Computed values

amorphous In-Ga-Zn oxide (In:Ga:Zn = 2:1:2), In atom (with a share of the trapped electrons; neighbours O at 2.14, 2.15, 2.20 and 2.34 Å; nearest metal Ga at 2.69 Å; 1.87 Å from the defect) at an O vacancy holding one H (charge -1; as H on metal; the missing O was bonded to 1 In, 1 Ga and 2 Zn; nearest metals Ga at 1.5 Å, In at 1.9 Å, Zn at 2.2 Å, In at 3.0 Å and In at 3.6 Å)
functional: r2SCAN
remark: not checked against measurements; a learned potential made the glass; metals trap two of the electrons, and in HSE06 such forms are almost never as stable as charge +1; without the cell's charged background, about 0.2 eV higher per unit of positive charge; with the core hole its sign may differ
initial-state contribution to the In 1s binding energy shift from the average over In atoms in the defect-free film: 0.26 eV
initial-state indium 1s core-electron binding energy minus that of the same atom without the defect: 0.29 eV

V2GeC (P63/mmc), r2SCAN structure
functional: r2SCAN
Sharvin conductance per unit area through the (0001) plane: 0.697 ×10¹⁵ S/m²
Sharvin conductance per unit area through the (101̄0) plane: 0.657 ×10¹⁵ S/m²
Sharvin conductance per unit area through the (112̄0) plane: 0.652 ×10¹⁵ S/m²
Sharvin conductance per unit area through the (101̄1) plane: 0.657 ×10¹⁵ S/m²

gaseous Mo(allyl), name: (allyl)molybdenum
functional: ωB97X-D3(BJ)
zero-point vibrational energy: 1.874 eV

RhCl(CO)(a) → RhCl(a) + CO(a) on iodine-precovered rhodium (111) at 4.0 I nm⁻², 1.01 nm² cell
functional: r2SCAN+rVV10//rev-vdW-DF2
remark: the same calculation in rev-vdW-DF2 missed its lab check on clean surfaces' barriers; the barrier may be too high, as the path starts above the reactants' lowest state; the saddle has no imaginary mode on a rigid slab; the slab's lower magnetic state isn't used
barrier height from the adsorbed reactant to the transition state: 0.68 eV
activation barrier for the back reaction starting from separately adsorbed products: 0.49 eV
TS energy shift, covered minus clean surface, gas-referenced: 0.52 eV

dissociative attachment of a free electron to an isolated AsN molecule to form As⁻ and N, parent molecule: arsenic mononitride
functional: B2GP-PLYP-D3(BJ)//ωB97X-D3(BJ)
remark: not checked against measurements
thermochemical threshold at 0 K: 4.17 eV

fluorinated α-Al₂O₃(0001), with 15.3 bridging F per nm², after replacing 2.2 O per nm² by 2 F each, 1.37 nm² cell
functional: r2SCAN+rVV10
remark: a rebuilt layer, which a real surface needn't reach
broken back-bond count per simulation cell: 2

K (Im3̄m), r2SCAN structure
functional: PBEsol
average carrier speed at the Fermi level: 7.88 ×10⁵ m/s

Ar–Sr pair (neutral atoms, isolated), lowest electronic state found, head-on collision, by centre-of-mass energy
functional: scalar-relativistic r2SCAN
remark: not checked against measurements
distance of closest approach at 1 eV: 2.466 Å
distance of closest approach at 3 eV: 2.129 Å
distance of closest approach at 10 eV: 1.778 Å
distance of closest approach at 30 eV: 1.448 Å
distance of closest approach at 100 eV: 1.090 Å
distance of closest approach at 300 eV: 0.808 Å

As–Pd pair (neutral atoms, isolated), lowest electronic state found, spin-unrestricted
functional: scalar-relativistic r2SCAN
⟨S²⟩(R = 1.3 Å): 3.76
⟨S²⟩(R = 1.4 Å): 3.76
⟨S²⟩(R = 1.5 Å): 3.76
⟨S²⟩(R = 1.6 Å): 0.76
⟨S²⟩(R = 1.8 Å): 0.76
⟨S²⟩(R = 2 Å): 3.76

amorphous In-Ga-Zn oxide (In:Ga:Zn = 1:1:2), In atom (bonded to 5 O at 2.04 to 2.23 Å), defect-free, quenched sample 6
functional: HSE06 on r2SCAN geometries
remark: such values missed their lab check, which had only other elements; a learned potential made the glass
indium-115 quadrupolar coupling C_Q: -240 MHz

the gas-phase dissociative ionization e⁻ + GeBr → Ge⁺ + Br + 2 e⁻
functional: B2GP-PLYP-D3(BJ)//ωB97X-D3(BJ)
remark: not checked against measurements
thermochemical threshold at 0 K: 11.23 eV

bare Cu(111), reaction RuO4 → RuO3* + O* at a full inhibitor layer of HCOOH (bound by HCOOH → CHO2* + ½ H2; 6.7 per nm²), 1.48 nm² cell
functional: r2SCAN+rVV10
remark: not checked against measurements; a surface atom is drawn up, over an unknown barrier; an unconfirmed saddle; the inhibitors move aside, over an unknown barrier
transition-state energy relative to the separated reactants: -0.30 eV
activation energy from the adsorbed state: 1.29 eV
increase in TS energy caused by the inhibitor, relative to the uninhibited surface, each at its best site: 2.51 eV

alpha-cristobalite SiO₂ (101) surface, single silanol coverage 4.9 /nm², reaction O-SiH3* + O3 → O-SiH2(OOOH)* (oxidant's insertion; following O-H* + SiH3(NiPr2) → O-SiH3* + HNiPr2; the grafted Si is bonded to one O of the surface), 1.63 nm² cell
functional: ωB97M-V//r2SCAN+rVV10
remark: not checked against measurements; one determinant describes ozone poorly
activation barrier relative to the adsorbed state: 0.62 eV
transition-state energy relative to the separated reactants: 0.37 eV
activation energy for the back reaction: 4.58 eV
E_a,overall (largest energy increase from any state to a later one): 0.62 eV

amorphous InGaZnO₄ quenched at 270 K/ps, O atom (bonded to 1 In and 3 Ga at 1.86 to 2.20 Å), defect-free, quenched sample 2
functional: LAK on r2SCAN geometries
remark: such values missed their lab check; a learned potential made the glass
¹⁷O quadrupole coupling C_Q (eQV_zz/h): 2.47 MHz

amorphous Ta₂O₅ surface with an OH density of 4.7 nm⁻², reaction HfCpCl3 → Hf(C5H5)Cl2* + Cl* (HfCpCl3 = trichloro(cyclopentadienyl)hafnium), 1.27 nm² cell
functional: optB88-vdW//r2SCAN+rVV10
remark: not checked against measurements; one patch of a glass that a learned potential made; the slab has a lower form
ΔE, separated reactants → adsorbed products: -1.73 eV

electron-attachment-induced CO loss from gas-phase PtBr(CO)₂ giving PtBr(CO)⁻
functional: ωB97M-V//ωB97X-D3(BJ)
remark: not checked against measurements
thermochemical threshold at 0 K: -2.50 eV

amorphous HfO2 with 6.7 OH per nm², inhibitor layer of imidazole (bound by imidazole + OH* → C3H3N2* + H2O), 1.19 nm² cell
functional: ωB97M-V//r2SCAN+rVV10
remark: r2SCAN+rVV10 missed its lab check on layers' densities and losses; one patch of a glass that a learned potential made
ΔE per molecule added, θ = 0 → 0.8 nm⁻²: -0.01 eV
ΔE per molecule added, θ = 0.8 → 1.7 nm⁻²: 0.46 eV
ΔE per molecule added, θ = 1.7 → 2.5 nm⁻²: -0.09 eV

HfO₂:Ti (Pca2₁, Ti on 6.25% of cation sites), (111) film at 0% biaxial strain, one quasi-random Hf30Ti2O64 cell, uniform polarization reversal through the tetragonal structure
functional: LDA
remark: the same calculation in r2SCAN+rVV10 missed its lab check; the tetragonal structure is distorted; real films switch at far lower fields
forward-switching intrinsic E_c, from the steepest gradient of the energy–polarization path: 17.8 MV/cm
intrinsic switching field from the maximum slope of the energy path, backward: 20.6 MV/cm

Mg_In near the a-HfO₂/a-In₃GaZn₂O₈ interface, 3.2 Å into the amorphous In3GaZn2O8 from interface 1
functional: TASK
remark: one site in one model; shallow levels aren't counted
stable charge state q at E_F = E_V (amorphous In₃GaZn₂O₈): 1 e
equilibrium defect charge in the n-type limit, E_F = E_C of amorphous In₃GaZn₂O₈: -1 e

bare buckled-dimer Ge(100), p(2×2) cell, following fluorine adsorption to 4.7 × 10¹⁴ cm⁻², 1.28 nm² cell
functional: rev-vdW-DF2//r2SCAN+rVV10
remark: r2SCAN+rVV10 missed its lab check on level shifts
change in vacuum level on surface modification, aligned to the potential in the slab interior: 1.70 eV

4H-SiC(0001), with one H on each top Si atom, aniline adsorbed, 0.98 nm² cell
functional: r2SCAN+rVV10
remark: not checked against measurements; on the hexagonally stacked one of this polytype's two terraces
energy change on adsorption of the intact molecule (negative if bound): -0.46 eV

C (Fd-3m), Zn migration by the interstitial mechanism, path: the lowest for long-range travel, charge +2
functional: r2SCAN
remark: this method missed its lab check
lowest eigenvalue of the saddle-point elastic dipole tensor relative to the orientation-averaged ground state (positive for lattice expansion): -18.6 eV
intermediate principal value of the saddle-point elastic dipole tensor relative to the orientation-averaged ground state (positive = expansive): 14.7 eV
ΔP_max, largest principal elastic dipole of the transition state after subtracting the orientation-averaged ground-state dipole (positive for dilatation of the crystal): 14.7 eV

gaseous Ta(NMe2)5, name: pentakis(dimethylamido)tantalum (PDMAT)
functional: ωB97M-V//ωB97X-D3(BJ)
remark: not checked against measurements
ionisation energy (vertical): 7.14 eV
adiabatic ionization energy: 6.26 eV

bare RuAl(110), surface Al atom (bonded to 6 Ru and 4 Al, and to O of the adsorbate; level with the adsorbate-free surface's top heavy atom) beside intact adsorbed acetylacetone (enol), coverage 1.00 per nm²
functional: PBEsol ΔSCF on r2SCAN+rVV10 geometries
remark: its lab check passed, but had no case like this
Al 2p3/2 BE shift from the substrate signal: 0.61 eV

gas-phase dissociative electron attachment e⁻ + BMeBr2 → BBr2⁻ + CH3
functional: CCSD(T)//ωB97X-D3(BJ)
remark: not checked against measurements
thermochemical threshold at 0 K: 2.72 eV

magnesium-doped ZrO₂ in the polar Pca2_1 phase, Mg on 3.12% of cation sites with compensating V_O on 1.56% of O sites, (001) film at -1% biaxial strain, one quasi-random Zr31MgO63 cell, uniform polarization reversal through the tetragonal structure
functional: LDA
remark: the same calculation in r2SCAN+rVV10 missed its lab check; real films switch at far lower fields
forward-switching intrinsic E_c, from the steepest gradient of the energy–polarization path: 8.0 MV/cm
intrinsic switching field from the maximum slope of the energy path, backward: 7.0 MV/cm

gas-phase reaction AlH3(NEtMe2) → AlH(NEtMe2) + H2
functional: ωB97M-V//PBE0-D3(BJ)
remark: not checked against measurements
enthalpy of activation, ΔH‡, at T = 298 K for one step: 273.2 kJ/mol
Gibbs free energy of activation at 298 K and 1 bar (one step): 274 kJ/mol
Gibbs free energy of activation at 500 K and 1 bar (one step): 274 kJ/mol
Gibbs free energy of activation at 700 K and 1 bar (one step): 274 kJ/mol

intermediate in the aqueous cleavage of the Si-O bond of Si(NH2)(OH)2-OSiH3 (a cluster model of silicon oxynitride) by water, 3 further explicit waters, in pure water, associative path; at this point: adduct
functional: B3LYP-D4/C-PCM
Si-O bond distance (bond to the leaving group): 1.728 Å

clean Si(100)-p(2×2) with buckled dimers, Si3H8 adsorbed, 1.18 nm² cell
functional: optB88-vdW//r2SCAN+rVV10
remark: not checked against measurements
energy change on adsorption of the intact molecule (negative if bound): -0.90 eV

amorphous mixed oxide of indium, gallium and zinc in the atomic proportions 1:3:2, Ga atom (bonded to 4 O; 2.50 Å from the defect) at interstitial H (charge -1; as a hydroxyl; nearest metals Ga at 2.4 Å, Ga at 2.5 Å, Ga at 2.5 Å, Ga at 2.7 Å and In at 3.3 Å)
functional: HSE06 on r2SCAN geometries
remark: such values missed their lab check; a learned potential made the glass; it may ionize in a larger cell; metals trap two of the electrons, and in HSE06 such forms are almost never as stable as charge +1
quadrupole interaction constant C_Q of the ⁷¹Ga nucleus: 15.8 MHz

amorphous mixed oxide of indium, gallium and zinc in the atomic proportions 5:1:3, Zn atom (bonded to 4 O; 3.49 Å from the defect) at an O vacancy holding one H (charge -1; as H on metal; the missing O was bonded to 2 In, 1 Ga and 1 Zn; nearest metals In at 1.8 Å, In at 1.9 Å, In at 2.7 Å, In at 3.3 Å and Ga at 3.6 Å)
functional: r2SCAN
remark: such values missed their lab check; a learned potential made the glass; it may ionize in a larger cell; metals trap two of the electrons, and in HSE06 such forms are almost never as stable as charge +1
⁶⁷Zn NMR quadrupolar coupling parameter C_Q: 16.1 MHz
EFG tensor asymmetry: 0.89

second transition state in the aqueous cleavage of the Si-C bond of Si(OH)3-CH2CH2SiH3 (a cluster model of SiC or SiCO) by HF, 3 further explicit waters, etchant at 1 mol/L, associative path; at this point: Si-C breaks and 2 H transfers
functional: B3LYP-D4/C-PCM
Si-C bond distance (bond to the leaving group): 2.146 Å
imag. freq. (abs. value): 1338 cm⁻¹